DFT results

- solid Nb(C5Me5)(C7H7) (C7H7 has SMILES C1=CC=C[CH-]C=C1), molecular crystal, space group Pnma, 4 formula units per primitive cell, hypothetical packing copied from the Ta analogue, an ordered model of a disordered crystal: rev-vdW-DF2 average length of the Nb–C bonds 2.350 angstrom, shortest intermolecular d(C···H) 2.78 angstrom, shortest nonbonded H...H distance between molecules 2.25 angstrom, shortest nonbonded C...C distance between molecules 3.52 angstrom